Calculated properties

Compound & Method & Energy from the start [eV] \\
\hline
SiO2: α-quartz with 2 H added, in charge state +2, structure 729020 & PBEsol & -0.19 \\
HfO2: monoclinic HfO2 with 1 Al and 1 H added, and 1 Hf and 2 O removed, structure 3cd101 & PBEsol & 0.17 \\